{"formula": "tetragonal Cl₂CuH₄O₄Pb₂", "sg": "P4mm, #99", "xc": "DFT (PBEsol)", "maximum atom-resolved spin moment [Bohr magnetons]": 0.603, "median ħω of optical transitions [eV]": 6.600}